First-principles data

* La₄Ag₂CdGa (R-3m, rhombohedral): DFT-r2SCAN formation energy -0.39 eV/atom